compound & symmetry & method & remark & alloy formation enthalpy from the I-4 parent compounds MgAg2TiSe4 and MgLi2TiSe4 [meV atom⁻¹] \\
\hline
MgLiAgTiSe4 & I-4 & r²SCAN+D3(BJ)-ATM & doubtful: it includes the strain energy of another functional's geometry & -3.201 \\